Simulation summary

Formula, Space group, Theory, Result
monoclinic CaInAlCl₂F₄, C2, DFT (r2SCAN), density 2.959 g/cm³; mean distance to the nearest neighbour 2.103 Å; lattice constant a 6.027 Å; lattice constant b 9.841 Å; lattice constant c 6.246 Å; β of the conventional cell 95.03 °
CsAlC2S6, R-3, hybrid DFT (HSE06), density 2.550 g/cm³; mean distance to the nearest neighbour 1.961 Å; lattice constant a 5.778 Å; lattice constant c 25.42 Å; mean distance from S to its nearest neighbour 1.707 Å
tetragonal Ir₅LiAl₄, P4/mmm, DFT (r2SCAN), density 13.63 g/cm³; mean distance to the nearest neighbour 2.547 Å; lattice constant a 2.973 Å; lattice constant c 14.83 Å; mean distance from the Li site to its 14 nearest neighbours 2.698 Å
Ta2CoIr3, R-3m, DFT-PBEsol, density 18.68 g/cm³; mean distance to the nearest neighbour 2.582 Å; lattice constant a 5.114 Å; lattice constant c 11.74 Å; mean distance from the Ta site to its 16 nearest neighbours 2.970 Å
monoclinic Sc₃Al₃PNO₆, Cm, DFT (r2SCAN), density 3.551 g/cm³; mean distance to the nearest neighbour 1.974 Å; lattice constant a 10.27 Å; lattice constant b 6.470 Å; lattice constant c 6.193 Å; β of the conventional cell 125.8 °
orthorhombic K₂Li₄PSb, Pmm2, hybrid DFT (HSE06), density 2.186 g/cm³; mean distance to the nearest neighbour 2.734 Å; lattice constant a 4.522 Å; lattice constant b 6.799 Å; lattice constant c 6.393 Å; mean distance from the K site to its first shell of neighbours 3.832 Å
rhombohedral Al₅N₃As₂, R3m, DFT-PBEsol, density 3.836 g/cm³; mean distance to the nearest neighbour 2.108 Å; lattice constant a 3.100 Å; lattice constant c 50.98 Å; mean distance from the Al site to its first shell of neighbours 2.153 Å
LaY2Tl3S3TeSe2, Cm, DFT (r2SCAN), density 6.081 g/cm³; mean distance to the nearest neighbour 2.931 Å; lattice constant a 7.302 Å; lattice constant b 12.69 Å; lattice constant c 8.119 Å; β of the conventional cell 107.8 °
trigonal TiSi₄C₅, P3m1, DFT (r2SCAN), density 3.363 g/cm³; mean distance to the nearest neighbour 1.899 Å; lattice constant a 3.125 Å; lattice constant c 12.86 Å; mean distance from the Ti site to its 4 nearest neighbours 1.996 Å
Ca2HgO3, R-3m, DFT (r2SCAN), density 5.671 g/cm³; mean distance to the nearest neighbour 2.179 Å; lattice constant a 3.501 Å; lattice constant c 27.20 Å; mean distance from the Ca site to its 6 nearest neighbours 2.391 Å
TlMgGaI2Br4, C2, DFT (r2SCAN), density 4.646 g/cm³; mean distance to the nearest neighbour 2.706 Å; lattice constant a 7.038 Å; lattice constant b 11.89 Å; lattice constant c 7.462 Å; β of the conventional cell 93.91 °
hexagonal Ta₄Ti₃, P6/mmm, DFT (r2SCAN), density 11.64 g/cm³; mean distance to the nearest neighbour 2.708 Å; lattice constant a 5.247 Å; lattice constant c 5.192 Å; mean distance from the Ti site to its 4 nearest neighbours 2.623 Å
IrPd, R-3m, DFT (r2SCAN), density 17.16 g/cm³; mean distance to the nearest neighbour 2.731 Å; lattice constant a 2.731 Å; lattice constant c 13.42 Å; mean distance from the Ir site to its 12 nearest neighbours 2.734 Å
LuInSe2, Cm, DFT (r2SCAN), density 6.736 g/cm³; mean distance to the nearest neighbour 2.922 Å; lattice constant a 6.982 Å; lattice constant b 4.031 Å; lattice constant c 8.181 Å; β of the conventional cell 106.5 °
monoclinic InNbO₄, P2₁/c, DFT (r2SCAN), density 6.101 g/cm³; mean distance to the nearest neighbour 1.995 Å; lattice constant a 5.760 Å; lattice constant b 4.835 Å; lattice constant c 5.727 Å; β of the conventional cell 112.0 °
Y3Ir2Pd, P4/mmm, DFT (r2SCAN), density 10.27 g/cm³; mean distance to the nearest neighbour 2.962 Å; lattice constant a 3.397 Å; lattice constant c 10.61 Å; mean distance from the Pd site to its 14 nearest neighbours 3.206 Å
tetragonal InAlP₂, P4̄m2, DFT (r2SCAN), density 3.677 g/cm³; mean distance to the nearest neighbour 2.443 Å; lattice constant a 4.018 Å; lattice constant c 11.40 Å; mean distance from the P site to its 4 nearest neighbours 2.465 Å
orthorhombic Ti₃TeSe, Cmcm, r²SCAN+D3(BJ), density 5.718 g/cm³; mean distance to the nearest neighbour 2.631 Å; lattice constant a 4.817 Å; lattice constant b 17.48 Å; lattice constant c 4.831 Å; mean distance from Te to its 5 nearest neighbours 2.788 Å
Mn2RuAl3, P4/mmm, DFT-PBEsol, density 6.306 g/cm³; mean distance to the nearest neighbour 2.536 Å; lattice constant a 2.931 Å; lattice constant c 8.948 Å; mean distance from the Ru site to its 8 nearest neighbours 2.532 Å
monoclinic W₃Si₅Ge, C2, DFT (r2SCAN), density 10.36 g/cm³; mean distance to the nearest neighbour 2.562 Å; lattice constant a 4.620 Å; lattice constant b 7.988 Å; lattice constant c 6.641 Å; β of the conventional cell 90.30 °
MgSnN2, Cm, DFT (r2SCAN), density 5.076 g/cm³; mean distance to the nearest neighbour 2.052 Å; lattice constant a 11.28 Å; lattice constant b 3.401 Å; lattice constant c 5.925 Å; β of the conventional cell 100.1 °
cubic TiMnRhSn, F4̄3m, DFT (r2SCAN), density 9.160 g/cm³; mean distance to the nearest neighbour 2.673 Å; lattice constant a 6.173 Å; mean distance from the Sn site to its 8 nearest neighbours 2.673 Å
tetragonal BaNbNO₂, P4mm, hybrid DFT (HSE06), density 6.288 g/cm³; mean distance to the nearest neighbour 2.089 Å; lattice constant a 4.021 Å; lattice constant c 4.511 Å; mean distance from the Ba site to its 8 nearest neighbours 2.840 Å
orthorhombic TiMoSi₄, F222, DFT (r2SCAN), density 5.192 g/cm³; mean distance to the nearest neighbour 2.503 Å; lattice constant a 4.663 Å; lattice constant b 8.250 Å; lattice constant c 8.519 Å; mean distance from the Mo site to its 10 nearest neighbours 2.656 Å